Calculated properties

3-atom Fe nucleus on a Cu(100) substrate (most favorable adsorption geometry found, cluster unreacted with the surface) was studied in r²SCAN+rVV10 (remark: this method missed its lab check), where its binding energy per atom against isolated adatoms (positive if bound) equals 0.49 eV, its energy to detach one atom as an isolated adatom equals 0.86 eV, its energy per atom relative to the bulk metal equals 1.22 eV and its binding energy per atom against free atoms (positive if bound) equals 3.67 eV.
defect complex V_O + 2 H near the heterointerface of an amorphous Al2O3 film on amorphous SiO2 (in the amorphous SiO2, 0.5 Å away from interface 1) was studied in HSE (remark: one site in one model; a lower state of another sort isn't counted; the passivant doesn't stay bonded at the defect; includes a wider rearrangement of the stack; an unsure charge correction; not checked against measurements), where its binding energy (positive if bound) relative to 2 separate atoms of interstitial H 4.3 Å into the amorphous SiO2 (Fermi level at the VBM of amorphous Al2O3) equals 0.17 eV.